Simulation summary

C<sub>28</sub>H<sub>26</sub>N<sub>4</sub>S<sub>4</sub> in P-1, at 1.5 GPa; rVV10 (remark: doubtful: the cell isn't fully relaxed); computed bandgap: 0.72 eV